r2SCAN run on VMoSb4 (Cm) finished: mean atoms-in-molecules (AIM) basin volume for V = 11.9 Å3, mean atoms-in-molecules (AIM) basin volume for Mo = 17.0 Å3, mean atoms-in-molecules (AIM) basin volume for Sb = 24.9 Å3
r2SCAN run on CaPdCuAl (R3m) finished: mean atoms-in-molecules (AIM) basin volume for Ca = 15.1 Å3, mean atoms-in-molecules (AIM) basin volume for Pd = 30.4 Å3, mean atoms-in-molecules (AIM) basin volume for Cu = 22.0 Å3, mean atoms-in-molecules (AIM) basin volume for Al = 12.4 Å3
r2SCAN+rVV10 run on SOBr2 (Pca21) finished: mean atoms-in-molecules (AIM) basin volume for S = 15.2 Å3, mean atoms-in-molecules (AIM) basin volume for Br = 35.6 Å3, mean atoms-in-molecules (AIM) basin volume for O = 17.0 Å3
r2SCAN run on ScCoAs (P21/m) finished: mean atoms-in-molecules (AIM) basin volume for Sc = 10.6 Å3, mean atoms-in-molecules (AIM) basin volume for Co = 13.7 Å3, mean atoms-in-molecules (AIM) basin volume for As = 20.9 Å3